ordered W0.75Mo0.25Ta2 (#71), pressurized to 8 GPa | EAM (force field) | lowest zone-centre optic mode frequency (negative when imaginary) 70.93 cm^-1
InSbSn (#186), uniaxial [0001] strain of -2.4% | PBEsol | lowest zone-centre optic mode frequency (negative when imaginary) 51.07 cm^-1
Cu2MgSc (#225), (111) in-plane biaxial strain of -1% | PBEsol | lowest zone-centre optic mode frequency (negative when imaginary) 96.25 cm^-1
Ga3Al4P6Sb (R3m) | r²SCAN | lowest zone-centre optic mode frequency (negative when imaginary) 38.46 cm^-1 | lattice thermal conductivity at 300 K, averaged over x, y and z 30.38 W m⁻¹ K⁻¹ | κ_lat ⊥ c at 300 K 38.33 W m⁻¹ K⁻¹ | κ_L,c(300 K) 14.48 W m⁻¹ K⁻¹ | orientation-averaged phonon thermal conductivity at 300 K for isotopically pure material 31.02 W m⁻¹ K⁻¹
fluorite TiO2 (Fm-3m) | LDA+U | lowest zone-centre optic mode frequency (negative when imaginary) 98.32 cm^-1
MoNi3 (#59) | r²SCAN | lowest zone-centre optic mode frequency (negative when imaginary) 141.9 cm^-1
Ga4AsSb3 (Pmm2) | r²SCAN | lowest zone-centre optic mode frequency (negative when imaginary) 56.15 cm^-1 | lattice thermal conductivity at 300 K, averaged over x, y and z 21.65 W m⁻¹ K⁻¹ | orientation-averaged phonon thermal conductivity at 300 K for isotopically pure material 22.04 W m⁻¹ K⁻¹; vs expt.: GaAs0.25Sb0.75 (alloy, F-43m): thermal conductivity 0.058 W/(cm K) (ceramic, 300 K, total, hot pressed)
AlAsCdS (#160) | LDA | lowest zone-centre optic mode frequency (negative when imaginary) 56.11 cm^-1
CsLiZnF6 (P312) | LDA (remark: doubtful: it relaxed to a cell whose proportions differ from the given one's by over 8%) | lowest zone-centre optic mode frequency (negative when imaginary) 77.26 cm^-1
KNaSe (#129) | r²SCAN+D4 | lowest zone-centre optic mode frequency (negative when imaginary) 83.07 cm^-1 | orientationally averaged electronic relative permittivity ε_r,∞ 3.534 | polarization-averaged long-wavelength refractive index 1.880 | Δn (n_e − n_o) -0.003
CuPdSn8 (C222) | PBEsol | lowest zone-centre optic mode frequency (negative when imaginary) 37.84 cm^-1
InCu4Sn (F-43m) | PET-OMat-S (machine-learned potential) | lowest zone-centre optic mode frequency (negative when imaginary) 45.36 cm^-1